Relaxed structures from a DFT study of an As vacancy near the interface of Al2O3 on cation-terminated In0.5Ga0.5As(001)

They can include metastable forms and reference structures, such as a clean host or a free molecule. Learned potentials proposed many of the starting structures, and made any amorphous part.

A periodic cell (Al58As47Ga28H2In28O98, charge -3), relaxed in r2SCAN:
261
Lattice="11.849 0 0 0 11.7451 0 0.4268 0.5867 31.418" pbc="T T T"
In 0.511 0.129 0.142
Ga 9.104 3.174 0.102
In 6.53 5.688 0.058
O 7.921 10.648 0.148
Ga 2.712 3.36 0.269
In 11.435 6.693 0.308
In 6.169 0.115 0.489
Ga 2.947 9.207 0.906
Ga 9.006 9.329 0.898
As 4.403 4.795 1.543
As 10.303 4.749 1.649
As 7.686 1.87 1.683
As 1.72 1.74 1.848
As 7.561 7.525 1.763
As 1.551 7.552 1.897
As 10.583 10.824 1.933
As 4.453 10.686 2.031
In 5.963 3.336 3.133
In 0.096 3.285 3.189
Ga 3.102 6.125 3.247
Ga 9.082 0.443 3.292
Ga 8.94 6.135 3.253
In 6.04 9.027 3.329
Ga 3.044 0.424 3.435
In 0.126 9.22 3.453
As 7.684 10.607 4.647
As 1.724 4.686 4.71
As 7.605 4.688 4.687
As 10.335 7.614 4.712
As 4.35 7.657 4.734
As 4.508 1.846 4.753
As 10.359 1.924 4.779
As 1.692 10.742 4.898
In 6.052 6.204 6.142
In 6.095 0.305 6.196
In 11.886 6.105 6.243
Ga 3.032 9.169 6.229
Ga 9.015 9.15 6.171
Ga 3.101 3.248 6.251
Ga 9.027 3.37 6.287
In 0.12 0.567 6.412
As 4.512 4.732 7.604
As 1.69 7.657 7.585
As 7.621 7.688 7.608
As 4.451 10.593 7.643
As 10.364 10.628 7.649
As 7.684 1.771 7.659
As 10.501 4.559 7.839
As 1.705 2.081 7.943
Ga 2.924 6.025 9.024
Ga 9.029 6.143 8.992
Ga 3.082 0.344 9.091
In 6.043 3.215 9.109
In 5.982 9.066 9.141
In 11.934 9.088 9.089
Ga 9.085 0.37 9.202
In 1.357 4.122 10.026
As 10.569 1.95 10.407
As 7.661 4.705 10.543
As 4.359 7.5 10.5
As 10.309 7.606 10.538
As 7.667 10.52 10.536
As 1.68 10.577 10.538
As 4.545 1.647 10.585
Ga 2.95 3.076 11.831
In 11.827 5.835 11.754
Ga 9.054 3.147 11.932
Ga 2.969 8.967 11.914
In 11.866 0.309 11.976
In 6 6.093 12.016
Ga 8.951 9.014 11.997
In 6.108 11.94 12.038
As 1.573 7.441 13.347
As 4.374 10.426 13.331
As 4.351 4.548 13.376
As 1.68 1.706 13.485
As 7.655 1.768 13.466
As 10.313 4.602 13.543
As 7.631 7.528 13.541
As 10.317 10.459 13.452
Ga 3.042 11.904 14.742
Ga 3.023 6.047 14.801
In 5.934 3.144 14.915
In 11.808 8.861 14.906
In 5.972 9.071 14.854
Ga 8.998 11.988 14.859
In 11.932 3.151 15.008
Ga 8.971 5.992 15.034
As 1.562 10.577 16.175
As 4.482 1.416 16.298
As 4.456 7.492 16.322
As 7.453 10.706 16.277
As 1.773 4.64 16.421
As 10.362 1.553 16.473
As 7.583 4.473 16.512
As 10.361 7.387 16.629
Ga 2.873 8.974 17.381
Ga 8.75 9.059 17.464
Ga 3.067 2.865 17.589
In 6.378 6.402 17.746
In 0.42 0.44 17.954
Ga 8.857 2.794 17.958
In 6.077 0.368 18.213
In 0.462 6.114 18.186
O 1.53 7.91 18.171
O 7.367 8.108 18.372
O 1.624 2.075 18.576
O 7.843 1.462 18.911
O 4.325 3.293 18.938
H 9.623 3.66 19.002
O 2.8 9.966 19.075
O 8.746 10.111 19.114
O 3.397 5.997 19.505
O 4.341 0.662 19.604
Al 1.347 8.915 19.578
O 0.731 4.607 19.736
Al 7.21 9.254 19.722
O 5.709 10.185 19.674
Al 4.598 4.806 19.762
O 6.088 5.798 19.784
O 11.508 9.315 19.834
O 11.665 11.738 19.916
Al 1.166 2.938 20.041
Al 10.196 10.611 20.092
Al 4.035 10.743 20.112
Al 4.383 2.217 20.549
O 11.818 6.967 20.498
Al 8.029 1.458 20.717
O 11.495 2.479 20.831
O 6.29 2.189 20.89
Al 3.124 6.795 20.978
O 2.287 8.3 20.956
O 9.596 0.477 21.091
O 2.608 2.917 21.079
Al 0.487 5.504 21.214
O 7.223 8.188 21.185
Al 6.219 6.694 21.336
Al 11.027 8.334 21.342
O 4.772 4.009 21.365
O 9.617 9.545 21.422
O 8.59 3.081 21.49
Al 11.459 0.798 21.567
O 3.202 10.614 21.793
Al 10.32 3.267 21.938
Al 6.727 3.679 21.886
O 7.371 11.92 21.913
O 2.151 5.644 21.978
O 4.575 6.925 21.979
O 4.323 1.202 22.173
O 10.986 4.898 22.209
O 6.957 5.429 22.348
O 1.261 0.914 22.381
Al 3.098 4.066 22.421
O 9.909 7.385 22.478
Al 8.509 8.549 22.486
O 0.358 9.046 22.531
Al 2.175 9.243 22.459
Al 6.008 1.087 22.588
Al 9.012 11.479 22.78
Al 2.892 12.107 22.809
O 10.896 11.442 23.003
O 11.025 2.366 23.293
O 6.549 2.694 23.342
Al 10.315 6.009 23.467
O 1.632 3.738 23.606
O 2.899 8.1 23.634
O 4.18 4.752 23.687
O 8.568 9.959 23.662
Al 1.036 2.059 23.776
Al 3.82 6.557 23.781
O 7.618 7.682 23.833
Al 11.829 10.23 23.812
O 8.877 1.145 23.94
Al 7.322 5.974 24.025
O 1.809 10.331 24.072
O 8.986 5.167 24.239
O 6.202 0.458 24.365
O 2.817 1.282 24.354
O 11.768 6.349 24.444
Al 7.371 1.769 24.569
Al 1.201 5.093 24.724
O 5.274 6.811 24.739
Al 10.326 1.693 24.916
Al 8.187 8.941 25.092
Al 2.414 8.977 25.096
O 12.108 1.439 25.232
Al 5.052 4.689 25.244
O 6.818 4.804 25.247
O 2.641 5.938 25.243
O 11.036 9.564 25.234
O 6.363 9.551 25.383
O 9.484 7.576 25.566
Al 8.551 4.149 25.731
Al 11.411 7.767 25.708
O 10.255 3.369 25.824
Al 3.719 1.476 25.875
Al 5.405 8.164 25.887
Al 6.106 11.238 25.854
O 7.859 2.52 26.025
O 4.639 3.052 25.962
O 1.253 8.316 26.216
O 3.736 8.757 26.222
O 9.765 0.511 26.29
O 1.051 4.299 26.312
O 4.6 11.818 26.528
O 8.598 9.718 26.682
Al 10.299 10.518 26.693
Al 0.77 1.047 26.835
O 4.534 5.384 26.908
Al 2.629 5.112 27.02
O 2.421 1.495 27.119
Al 11.446 3.666 27.118
O 11.148 6.574 27.069
Al 9.382 6.673 27.076
O 6.569 7.494 27.087
O 12.127 11.174 27.065
O 6.978 12.057 27.212
O 8.704 5.078 27.262
Al 8.474 1.316 27.389
Al 2.615 8.101 27.609
Al 4.864 3.678 27.74
O 11.574 2.057 27.875
O 1.925 6.46 27.981
Al 7.625 8.877 28.034
Al 5.594 6.362 28.147
O 3.114 3.816 28.204
O 10.827 9.469 28.202
O 4.167 7.575 28.433
O 6.034 9.74 28.422
Al 5.448 12.103 28.37
O 4.932 2.096 28.457
O 8.655 2.708 28.516
O 6.239 4.655 28.499
Al 12.116 6.221 28.477
O 8.864 7.504 28.475
Al 0.392 10.398 28.617
Al 7.978 4.271 28.745
O 11.772 4.502 28.701
O 1.985 9.523 28.701
Al 3.101 1.955 28.763
O 9.291 12.116 28.856
O 3.733 11.902 29.141
Al 10.699 1.344 29.281
Al 5.201 8.593 29.443
Al 9.989 8.514 29.47
O 8.438 9.563 29.496
O 6.208 7.157 29.748
O 11.445 7.225 29.691
O 11.831 11.732 29.747
Al 3.04 10.486 29.79
Al 8.12 11.22 29.819
O 6.545 12.045 29.847
O 1.729 2.125 29.906
Al 0.673 3.548 30.045
O 8.336 4.804 30.438
O 10.921 2.676 30.556
O 4.197 9.397 30.606
H 4.14 3.275 30.685
O 1.544 4.678 31.043
O 10.464 8.883 31.171
O 2.171 10.801 31.274

A periodic cell (Al58As47Ga28H2In28O98, charge -3), relaxed in r2SCAN:
261
Lattice="11.849 0 0 0 11.7451 0 0.4268 0.5867 31.418" pbc="T T T"
In 6.639 5.379 0.002
In 0.439 0.141 0.067
Ga 9.162 3.141 0.075
O 7.906 10.639 0.121
In 11.375 6.628 0.342
Ga 2.636 3.518 0.395
In 6.156 0.094 0.453
Ga 2.894 9.202 0.902
Ga 8.929 9.287 0.938
As 7.583 1.934 1.647
As 4.144 5.11 1.599
As 10.175 4.763 1.721
As 1.604 1.757 1.839
As 7.37 7.603 1.764
As 1.422 7.612 1.929
As 10.478 10.884 1.896
As 4.387 10.725 2.022
In 5.781 3.524 2.914
Ga 8.921 0.462 3.235
In 11.825 3.292 3.18
Ga 8.752 6.237 3.231
Ga 2.858 6.154 3.341
Ga 2.961 0.475 3.403
In 5.974 9.091 3.362
In 11.848 9.293 3.392
As 4.409 1.975 4.697
As 7.405 4.733 4.659
As 10.208 7.704 4.704
As 7.556 10.691 4.723
As 10.212 1.919 4.759
As 1.511 4.715 4.797
As 4.219 7.733 4.772
As 1.617 10.738 4.866
In 5.941 0.42 6.166
Ga 2.927 3.277 6.206
Ga 8.794 3.334 6.178
In 11.758 6.215 6.199
In 5.904 6.269 6.155
Ga 8.886 9.197 6.177
In 11.831 0.504 6.296
Ga 2.974 9.252 6.256
As 10.147 4.77 7.648
As 1.535 7.75 7.639
As 7.516 1.835 7.711
As 4.35 4.722 7.667
As 7.506 7.733 7.651
As 10.271 10.629 7.671
As 4.331 10.733 7.704
As 1.554 1.994 7.825
Ga 3.213 6.494 8.82
Ga 8.93 0.354 9.134
Ga 8.93 6.306 9.124
In 5.948 9.228 9.117
Ga 2.957 0.448 9.18
In 5.939 3.285 9.223
In 11.774 9.129 9.221
In 11.878 3.679 9.33
As 10.356 1.815 10.552
As 7.622 4.75 10.6
As 4.4 7.634 10.601
As 1.62 10.609 10.582
As 7.579 10.612 10.616
As 4.238 1.944 10.706
As 10.437 7.457 10.708
In 0.679 5.309 11.658
In 5.958 0.397 12.026
Ga 9.013 3.25 12.038
Ga 2.913 9.041 11.994
Ga 8.999 9.02 11.972
In 11.905 0.337 12.083
In 6.032 6.145 12.103
Ga 2.798 3.534 12.167
As 1.591 7.42 13.345
As 4.388 10.481 13.344
As 10.506 4.662 13.441
As 7.639 1.81 13.499
As 10.315 10.487 13.472
As 1.678 1.792 13.562
As 4.478 4.672 13.597
As 7.679 7.6 13.563
Ga 3.08 11.959 14.767
Ga 3.07 6.168 14.909
In 11.846 8.891 14.897
In 6.003 9.128 14.873
Ga 9.002 12.018 14.875
Ga 9.127 6.073 14.969
In 6.042 3.192 15.051
In 11.909 3.186 15.1
As 1.605 10.607 16.172
As 4.521 1.454 16.324
As 7.478 10.745 16.301
As 4.528 7.561 16.39
As 10.386 1.542 16.509
As 7.766 4.539 16.509
As 1.792 4.693 16.454
As 10.431 7.441 16.642
Ga 2.925 9.031 17.408
Ga 8.8 9.101 17.47
Ga 3.092 2.903 17.597
In 6.48 6.419 17.751
In 0.464 0.437 17.993
Ga 8.935 2.806 18.001
In 6.115 0.39 18.246
O 1.579 7.96 18.176
In 0.528 6.155 18.256
O 7.432 8.139 18.377
O 1.663 2.086 18.57
O 7.894 1.478 18.916
O 4.369 3.31 18.929
H 9.703 3.662 19.046
O 2.836 10.013 19.092
O 8.798 10.141 19.117
O 3.426 6.005 19.509
O 4.381 0.673 19.599
Al 1.398 8.954 19.593
Al 7.266 9.275 19.738
O 5.76 10.203 19.676
O 0.789 4.604 19.75
Al 4.635 4.819 19.762
O 6.125 5.811 19.765
O 11.547 9.312 19.838
O 11.718 11.737 19.949
Al 1.208 2.931 20.047
Al 10.247 10.621 20.116
Al 4.088 10.758 20.134
O 11.855 6.946 20.48
Al 4.426 2.227 20.552
Al 8.076 1.447 20.726
O 11.528 2.477 20.801
O 6.333 2.177 20.879
Al 3.166 6.797 20.99
O 2.328 8.303 20.955
O 9.639 0.468 21.105
O 2.655 2.91 21.076
Al 0.534 5.493 21.231
O 7.265 8.184 21.178
Al 6.262 6.69 21.334
Al 11.067 8.322 21.338
O 4.818 4.004 21.354
O 9.651 9.533 21.42
O 8.63 3.07 21.486
Al 11.489 0.823 21.623
O 3.262 10.594 21.806
Al 10.362 3.26 21.924
Al 6.768 3.66 21.887
O 7.405 11.887 21.886
O 2.195 5.641 21.986
O 4.622 6.915 21.978
O 4.366 1.186 22.155
O 11.036 4.881 22.216
O 6.996 5.41 22.325
O 1.318 0.892 22.372
Al 3.138 4.055 22.425
O 9.956 7.367 22.463
Al 8.551 8.526 22.487
O 0.398 9.027 22.527
Al 2.217 9.229 22.476
Al 6.049 1.058 22.575
Al 9.042 11.445 22.784
Al 2.944 12.09 22.805
O 10.924 11.408 23.025
O 11.08 2.275 23.22
O 6.587 2.661 23.332
Al 10.36 6.002 23.474
O 1.668 3.717 23.596
O 2.938 8.073 23.637
O 4.225 4.727 23.684
O 8.596 9.927 23.666
Al 1.114 2.025 23.781
Al 3.859 6.531 23.8
O 7.655 7.645 23.813
Al 11.863 10.195 23.829
O 8.895 1.13 23.913
Al 7.366 5.939 24.008
O 1.847 10.303 24.074
O 9.027 5.119 24.178
O 2.866 1.274 24.339
O 6.228 12.16 24.335
O 11.823 6.321 24.439
Al 7.387 1.732 24.573
Al 1.253 5.066 24.735
O 5.315 6.768 24.753
Al 10.382 1.616 24.867
Al 8.214 8.891 25.096
Al 2.457 8.952 25.106
O 12.159 1.373 25.203
Al 5.103 4.667 25.249
O 6.873 4.753 25.211
O 11.071 9.508 25.237
O 2.699 5.902 25.256
O 6.387 9.497 25.367
O 9.53 7.507 25.531
O 10.32 3.302 25.728
Al 8.62 4.087 25.654
Al 11.464 7.729 25.713
Al 6.11 11.181 25.817
Al 3.754 1.454 25.874
O 4.696 3.015 25.947
Al 5.433 8.119 25.916
O 7.898 2.474 26.029
O 1.299 8.276 26.211
O 3.774 8.734 26.226
O 9.804 12.169 26.219
O 1.099 4.259 26.304
O 4.61 11.768 26.493
O 8.626 9.644 26.688
Al 10.326 10.449 26.714
Al 0.797 0.996 26.829
O 4.608 5.337 26.929
Al 2.68 5.076 27.046
O 2.447 1.467 27.101
Al 11.471 3.625 27.079
Al 9.436 6.622 27.057
O 11.201 6.555 27.074
O 6.629 7.435 27.067
O 12.147 11.123 27.062
O 8.831 4.989 27.174
O 6.987 12.001 27.156
Al 8.523 1.18 27.313
Al 2.643 8.067 27.624
Al 4.944 3.625 27.734
O 11.604 2.022 27.829
O 1.95 6.42 27.993
Al 7.639 8.789 28.05
O 3.183 3.775 28.2
Al 5.691 6.298 28.162
O 10.843 9.423 28.232
Al 5.457 12.035 28.345
O 4.964 2.038 28.441
O 8.96 2.56 28.426
O 6.402 4.542 28.424
O 4.202 7.532 28.413
O 6.046 9.677 28.429
Al 12.141 6.18 28.503
O 8.902 7.439 28.453
Al 8.172 4.127 28.632
Al 12.234 10.393 28.643
Al 3.13 1.925 28.75
O 11.8 4.454 28.668
O 1.984 9.494 28.701
O 9.278 11.963 28.769
O 3.749 11.854 29.114
Al 10.557 1.409 29.183
Al 5.219 8.518 29.474
Al 9.992 8.452 29.495
O 8.43 9.47 29.519
O 6.246 7.091 29.724
O 11.46 7.187 29.715
O 11.767 11.763 29.705
Al 3.048 10.45 29.781
Al 8.113 11.135 29.796
O 6.558 12.005 29.808
O 1.771 2.116 29.894
Al 0.681 3.511 30.029
O 8.736 4.672 30.181
O 10.961 2.613 30.565
O 4.183 9.353 30.617
H 4.088 3.412 30.833
O 1.444 4.696 31.053
O 10.402 8.813 31.222
O 2.147 10.81 31.24

A periodic cell (Al58As47Ga28H2In28O98, charge -2, net moment 1 μB), relaxed in r2SCAN:
261
Lattice="11.849 0 0 0 11.7451 0 0.4268 0.5867 31.418" pbc="T T T"
In 0.507 0.132 0.118
Ga 9.117 3.171 0.106
In 6.538 5.674 0.051
O 7.921 10.638 0.148
Ga 2.712 3.356 0.267
In 11.448 6.684 0.304
In 6.177 0.113 0.485
Ga 2.949 9.207 0.895
Ga 9.014 9.324 0.891
As 4.425 4.779 1.56
As 7.697 1.864 1.688
As 10.308 4.749 1.657
As 1.722 1.731 1.841
As 7.572 7.513 1.762
As 1.565 7.545 1.893
As 10.589 10.824 1.928
As 4.46 10.682 2.025
In 0.107 3.285 3.176
In 5.999 3.335 3.152
Ga 3.126 6.127 3.238
Ga 9.086 0.435 3.287
Ga 8.944 6.126 3.258
In 6.05 9.022 3.313
Ga 3.054 0.425 3.419
In 0.136 9.216 3.433
As 7.688 10.599 4.648
As 4.519 1.841 4.749
As 1.737 4.688 4.697
As 7.644 4.678 4.737
As 10.337 7.62 4.702
As 4.372 7.657 4.737
As 10.375 1.917 4.775
As 1.71 10.731 4.88
In 6.105 0.303 6.187
Ga 3.115 3.25 6.226
In 11.92 6.14 6.202
In 6.057 6.198 6.154
Ga 9.015 9.141 6.17
Ga 3.06 9.181 6.217
Ga 9.078 3.333 6.328
In 0.114 0.525 6.374
As 4.488 4.738 7.609
As 1.696 7.687 7.566
As 7.638 7.673 7.625
As 7.678 1.771 7.677
As 4.47 10.598 7.651
As 10.354 10.623 7.651
As 1.72 2.028 7.885
As 10.568 4.618 7.857
Ga 2.846 6.007 9.004
Ga 9.044 6.149 9.027
Ga 3.081 0.331 9.091
In 6.032 3.237 9.103
In 5.975 9.041 9.142
In 11.942 9.1 9.076
Ga 9.072 0.359 9.198
In 1.125 4.05 9.808
As 10.556 1.937 10.417
As 7.656 4.711 10.547
As 4.32 7.478 10.481
As 7.641 10.522 10.544
As 1.673 10.585 10.541
As 4.462 1.727 10.579
As 10.353 7.597 10.551
Ga 2.822 3.119 11.871
Ga 9.042 3.151 11.929
In 11.886 5.877 11.871
Ga 2.976 8.979 11.9
In 6.063 0.241 12.024
In 11.849 0.297 11.985
In 5.976 6.1 12.007
Ga 8.946 9.011 12.016
As 4.369 10.44 13.321
As 4.306 4.566 13.363
As 1.602 7.483 13.387
As 1.629 1.706 13.509
As 7.638 1.781 13.457
As 10.313 4.585 13.548
As 7.615 7.527 13.534
As 10.3 10.463 13.463
Ga 3.048 11.918 14.744
Ga 3.025 6.058 14.84
In 5.905 3.15 14.902
In 11.791 8.883 14.936
In 5.97 9.087 14.852
Ga 8.976 12 14.864
Ga 8.969 6.009 15.033
In 11.915 3.16 15.061
As 1.563 10.597 16.174
As 4.476 1.427 16.301
As 4.464 7.508 16.327
As 7.442 10.717 16.28
As 1.759 4.661 16.447
As 10.344 1.548 16.487
As 7.569 4.484 16.486
As 10.354 7.393 16.636
Ga 2.877 8.989 17.381
Ga 8.745 9.072 17.466
Ga 3.06 2.875 17.598
In 6.383 6.41 17.754
In 0.414 0.444 17.971
Ga 8.838 2.8 17.96
In 6.073 0.37 18.23
In 0.458 6.137 18.233
O 1.525 7.934 18.161
O 7.367 8.119 18.372
O 1.619 2.079 18.575
O 7.836 1.467 18.913
O 4.326 3.299 18.934
H 9.592 3.693 18.988
O 2.808 9.98 19.07
O 8.748 10.123 19.108
O 3.392 6.002 19.5
O 4.339 0.67 19.599
Al 1.355 8.939 19.574
O 0.734 4.603 19.743
Al 7.216 9.262 19.729
O 5.718 10.203 19.668
Al 4.593 4.811 19.764
O 6.085 5.803 19.779
O 11.511 9.316 19.83
O 11.666 11.74 19.927
Al 1.164 2.934 20.048
Al 10.196 10.615 20.099
Al 4.04 10.752 20.118
O 11.805 6.951 20.477
Al 4.384 2.222 20.556
Al 8.026 1.459 20.724
O 11.487 2.481 20.823
O 6.288 2.192 20.892
O 2.281 8.3 20.947
Al 3.121 6.796 20.978
O 9.591 0.475 21.095
O 2.609 2.915 21.08
Al 0.484 5.499 21.222
O 7.22 8.19 21.184
Al 6.218 6.695 21.337
Al 11.025 8.328 21.333
O 4.769 4.011 21.364
O 9.614 9.533 21.41
O 8.588 3.081 21.49
Al 11.453 0.808 21.585
O 3.203 10.609 21.788
Al 10.317 3.268 21.938
Al 6.728 3.679 21.891
O 7.367 11.92 21.917
O 2.148 5.645 21.978
O 4.573 6.923 21.976
O 4.323 1.194 22.171
O 10.986 4.895 22.217
O 6.954 5.429 22.348
O 1.263 0.912 22.38
Al 3.096 4.066 22.422
O 9.913 7.381 22.473
Al 8.512 8.546 22.485
O 0.356 9.04 22.524
Al 2.174 9.238 22.457
Al 6.006 1.085 22.598
Al 9.006 11.485 22.789
Al 2.891 12.098 22.811
O 10.89 11.436 23.006
O 11.029 2.344 23.275
O 6.546 2.693 23.347
Al 10.313 6.011 23.474
O 1.633 3.737 23.605
O 2.9 8.095 23.63
O 4.182 4.749 23.687
O 8.572 9.958 23.66
Al 1.047 2.054 23.779
Al 3.825 6.556 23.785
O 7.622 7.681 23.831
Al 11.827 10.222 23.808
O 8.87 1.152 23.945
Al 7.314 5.976 24.029
O 1.81 10.327 24.063
O 8.982 5.167 24.236
O 6.199 0.458 24.372
O 2.819 1.277 24.354
O 11.772 6.349 24.443
Al 7.364 1.773 24.583
Al 1.205 5.093 24.726
O 5.285 6.809 24.735
Al 10.331 1.687 24.911
Al 8.193 8.939 25.092
Al 2.419 8.975 25.093
O 12.111 1.44 25.232
Al 5.055 4.675 25.242
O 6.82 4.796 25.246
O 2.648 5.935 25.245
O 11.04 9.559 25.234
O 6.37 9.547 25.387
O 9.49 7.569 25.562
Al 8.555 4.147 25.725
Al 11.418 7.765 25.707
O 10.259 3.365 25.81
Al 3.72 1.468 25.876
Al 5.412 8.16 25.889
Al 6.107 11.232 25.858
O 7.857 2.52 26.043
O 4.644 3.042 25.962
O 1.26 8.314 26.213
O 3.743 8.755 26.217
O 9.769 0.506 26.286
O 1.055 4.299 26.313
O 4.601 11.813 26.535
O 8.606 9.711 26.686
Al 10.305 10.513 26.696
Al 0.769 1.048 26.838
O 4.544 5.375 26.908
Al 2.635 5.109 27.021
O 2.422 1.492 27.12
Al 11.445 3.667 27.112
O 11.155 6.573 27.068
Al 9.389 6.667 27.072
O 6.58 7.485 27.086
O 12.126 11.174 27.066
O 6.979 12.054 27.214
O 8.72 5.066 27.26
Al 8.481 1.303 27.386
Al 2.619 8.1 27.605
Al 4.873 3.673 27.738
O 11.576 2.062 27.874
O 1.932 6.458 27.982
Al 7.636 8.864 28.036
Al 5.606 6.351 28.142
O 3.121 3.812 28.204
O 10.833 9.465 28.208
O 4.176 7.571 28.424
O 6.049 9.729 28.429
Al 5.448 12.104 28.369
O 4.937 2.095 28.463
O 8.725 2.696 28.524
O 6.261 4.639 28.491
Al 12.123 6.219 28.473
O 8.873 7.492 28.476
Al 0.39 10.407 28.622
Al 8.002 4.253 28.74
O 11.776 4.501 28.7
O 1.984 9.524 28.699
Al 3.105 1.954 28.76
O 9.283 12.093 28.847
O 3.736 11.901 29.143
Al 10.662 1.369 29.267
Al 5.206 8.583 29.441
Al 9.998 8.504 29.471
O 8.444 9.542 29.508
O 11.45 7.214 29.694
O 11.814 11.751 29.741
O 6.207 7.14 29.751
Al 3.043 10.482 29.783
Al 8.116 11.2 29.815
O 6.547 12.041 29.848
O 1.74 2.131 29.913
Al 0.677 3.55 30.041
O 8.344 4.787 30.441
O 10.924 2.681 30.564
O 4.198 9.392 30.602
H 4.157 3.296 30.687
O 1.543 4.679 31.051
O 10.478 8.876 31.175
O 2.169 10.799 31.267
